CuIn2PSe2 in I-4m2 by HSE06 with spin–orbit coupling => undoped conductivity over relaxation time (600 K) 0.0023 ×10¹⁸ per Ω m s, undoped conductivity over relaxation time (900 K) 0.053 ×10¹⁸ per Ω m s
Ba3Te2Se in P-3m1 by HSE06 with spin–orbit coupling => undoped conductivity over relaxation time (900 K) 2e-05 ×10¹⁸ per Ω m s
TlCuHfSe3 in Cmcm by r2SCAN with spin–orbit coupling (remark: The undoped crystal's own electrons and holes change the coefficient by 10 μV/K or more up to 10¹⁸ per cm³ at 600 K and up to 10¹⁹ at 900 K, and the second set's often at heavier doping and lower temperature too. Those values hang on the gap, and on giving electrons and holes the same relaxation time. r2SCAN usually makes a gap too narrow. HSE06 gives these bands a gap of 1.19 eV) => undoped conductivity over relaxation time (a, 300 K) 1.4e-05 ×10¹⁸ per Ω m s, undoped conductivity over relaxation time (b, 300 K) 4.8e-07 ×10¹⁸ per Ω m s
anti-Ruddlesden-Popper Ca4Sb2O in I4/mmm by HSE06 with spin–orbit coupling => undoped conductivity over relaxation time (a, 600 K) 8.7e-06 ×10¹⁸ per Ω m s, undoped conductivity over relaxation time (c, 600 K) 3.4e-06 ×10¹⁸ per Ω m s
γ-indium(III) selenide by HSE06 with spin–orbit coupling => undoped conductivity over relaxation time (a, 900 K) 6.2e-05 ×10¹⁸ per Ω m s, undoped conductivity over relaxation time (c, 900 K) 5.1e-05 ×10¹⁸ per Ω m s
MoTe2 in P-6m2 by HSE06 with spin–orbit coupling => undoped conductivity over relaxation time (a, 900 K) 0.013 ×10¹⁸ per Ω m s
SrSnTa2O7 in I-4m2 by HSE06 with spin–orbit coupling => undoped conductivity over relaxation time (600 K) 2.2e-05 ×10¹⁸ per Ω m s
Sr4ZrN4 in P-1 by r2SCAN with spin–orbit coupling (remark: The undoped crystal's own electrons and holes change the coefficient by 10 μV/K or more up to 10¹⁸ per cm³ at 900 K, and the second set's often at heavier doping and lower temperature too. Those values hang on the gap, and on giving electrons and holes the same relaxation time. r2SCAN usually makes a gap too narrow. HSE06 gives these bands a gap of 1.76 eV) => undoped conductivity over relaxation time (best conducting, 600 K) 3.9e-05 ×10¹⁸ per Ω m s, undoped conductivity over relaxation time (second, 600 K) 3.2e-05 ×10¹⁸ per Ω m s, undoped conductivity over relaxation time (third, 600 K) 2.5e-05 ×10¹⁸ per Ω m s
SrCd2P2 in P-3m1 by HSE06 with spin–orbit coupling => undoped conductivity over relaxation time (900 K) 0.00052 ×10¹⁸ per Ω m s
Ca2Ga2Se2S3 in P-3m1 by r2SCAN with spin–orbit coupling => undoped conductivity over relaxation time (a, 600 K) 2.5e-05 ×10¹⁸ per Ω m s, undoped conductivity over relaxation time (c, 600 K) 3.7e-06 ×10¹⁸ per Ω m s
Ca3SnTe4 in P4/mmm by r2SCAN with spin–orbit coupling (remark: The undoped crystal's own electrons and holes change the coefficient by 10 μV/K or more up to 10¹⁸ per cm³ at 900 K, and the second set's often at heavier doping and lower temperature too. Those values hang on the gap, and on giving electrons and holes the same relaxation time. r2SCAN usually makes a gap too narrow. HSE06 gives these bands a gap of 0.86 eV) => undoped conductivity over relaxation time (a, 300 K) 1.4e-05 ×10¹⁸ per Ω m s, undoped conductivity over relaxation time (c, 300 K) 9.5e-08 ×10¹⁸ per Ω m s
Sr4Bi2S in Cmce by r2SCAN with spin–orbit coupling (remark: The undoped crystal's own electrons and holes change the coefficient by 10 μV/K or more up to 10¹⁸ per cm³ at 900 K, and the second set's often at heavier doping and lower temperature too. Those values hang on the gap, and on giving electrons and holes the same relaxation time. r2SCAN usually makes a gap too narrow. HSE06 gives these bands a gap of 0.62 eV) => undoped conductivity over relaxation time (c, 300 K) 2.7e-06 ×10¹⁸ per Ω m s
ZnGeAs2 in P-4m2 by HSE06 with spin–orbit coupling => undoped conductivity over relaxation time (300 K) 0.14 ×10¹⁸ per Ω m s, undoped conductivity over relaxation time (600 K) 1.2 ×10¹⁸ per Ω m s, undoped conductivity over relaxation time (900 K) 3.2 ×10¹⁸ per Ω m s
Ca4GeSi in R-3m by HSE06 with spin–orbit coupling => undoped conductivity over relaxation time (a, 600 K) 0.0022 ×10¹⁸ per Ω m s, undoped conductivity over relaxation time (a, 900 K) 0.089 ×10¹⁸ per Ω m s, undoped conductivity over relaxation time (c, 600 K) 0.0022 ×10¹⁸ per Ω m s, undoped conductivity over relaxation time (c, 900 K) 0.088 ×10¹⁸ per Ω m s
Ba2ZnBiP in P21/m by HSE06 with spin–orbit coupling => undoped conductivity over relaxation time (best conducting, 300 K) 2.2e-05 ×10¹⁸ per Ω m s, undoped conductivity over relaxation time (second, 300 K) 6e-06 ×10¹⁸ per Ω m s, undoped conductivity over relaxation time (third, 300 K) 4.5e-06 ×10¹⁸ per Ω m s
potassium pentasulfide in P212121 by r2SCAN with spin–orbit coupling => undoped conductivity over relaxation time (c, 900 K) 6e-05 ×10¹⁸ per Ω m s